Calculations on F-precovered Mo(110) (10.7 × 10¹⁴ F cm⁻²): N2* → 2 N* (slab area 1.12 × 10⁻¹⁴ cm² per cell) with harmonic transition-state theory on optB88-vdW//rev-vdW-DF2 (remark: the same calculation in rev-vdW-DF2 missed its lab check on clean surfaces' barriers; the layer has a lower arrangement that the search missed; the layer rearranges into a higher form than its reference, and a lower one may exist; any barrier to entering the layer is left out) yield a log10 of the reactive sticking probability at 300 °C, assuming no blocking by the layer of -2.1.
Calculations on the reaction CH3CH2OH* → CH3CH2O* + H* on Ir(111) precovered with 11.6 F per nm² (1.03 nm² cell) with harmonic transition-state theory on r2SCAN+rVV10//rev-vdW-DF2 (remark: the same calculation in rev-vdW-DF2 missed its lab check on clean surfaces' barriers; any barrier to entering the layer is left out) yield a log10 of the reactive sticking probability at 300 °C, assuming no blocking by the layer of 0.0.
With harmonic transition-state theory on rev-vdW-DF2, we obtain for the reaction SiH4* → SiH3* + H* on Rh(111) precovered with 1.3 acac per nm² (1.57 nm² cell, acac: acetylacetonate) (remark: this method missed its lab check on clean surfaces' barriers; the path may rise further; only an estimate, as no saddle converged; further bonds break past the saddle) a log10 of the reactive sticking probability at 300 °C, assuming no blocking by the layer of -0.8.
With harmonic transition-state theory on optB88-vdW//rev-vdW-DF2, we obtain for the reaction N2H4* → 2 NH2* on Ru(0001) precovered with 1.9 (EtCp) per nm² (1.59 nm² cell) (remark: the same calculation in rev-vdW-DF2 missed its lab check on clean surfaces' barriers; any barrier to entering the layer is left out) a log10 of the reactive sticking probability at 300 °C, assuming no blocking by the layer of 0.0.